First-principles data

| Crystal | Space group | Case | Method | Result |
|---|---|---|---|---|
| FeNiRh2Zr8 | P42_12 | ε_biax = -1.5% in the (001) plane | MACE-MPA-0 (machine-learned potential) | energy relative to the unstrained cell 5.551 meV/atom; mean in-plane stress, positive in tension -3.099 GPa |
| AlGaPSb | P3m1 | [0001], [11-20] shear strain component = +3.38% | r2SCAN | energy relative to the unstrained cell 2.760 meV/atom; shear stress 1.060 GPa |
| WIrCo2 | Cmcm | +1.6% biaxial strain in the (010) plane | PET-OMat-S (machine-learned potential) | energy relative to the unstrained cell 10.84 meV/atom; mean in-plane stress, positive in tension 8.266 GPa |
| Mg2PbSn2Te5 | I4mm | +2% [110] uniaxial strain | PBEsol | energy relative to the unstrained cell 3.904 meV/atom; uniaxial stress, positive in tension 2.028 GPa |
| CoTa2 | I4/mcm | ε = +3% along [110], all other strain components zero | EAM (force field) | energy relative to the unstrained cell 12.33 meV/atom; uniaxial stress, positive in tension 8.279 GPa |
| L12 TiCo3 | Pm-3m | +1.5% biaxial strain in the (110) plane | PET-OMat-S (machine-learned potential) | energy relative to the unstrained cell 5.500 meV/atom; mean in-plane stress, positive in tension 5.009 GPa |
| Ag4Ba2CuGe3 | P-4m2 | ε_biax = +0.5% in the (001) plane | PBEsol | energy relative to the unstrained cell 0.300 meV/atom; mean in-plane stress, positive in tension 0.446 GPa |
| Co3Cr2Ir3 | Fmmm | ε = +2.25% along [100], all other strain components zero | SevenNet-l3i5 (machine-learned potential) | energy relative to the unstrained cell 6.381 meV/atom; uniaxial stress, positive in tension 7.077 GPa |